Q: What does vdW-DF2 give for VMnCoPt in P-1 (remark: doubtful)?
A: The density of states within about 0.4 eV of the Fermi energy is 0.985 states/eV per atom, the DOS spin polarization near EF is -50.60 % and the maximum local spin moment is 2.854 Bohr magnetons.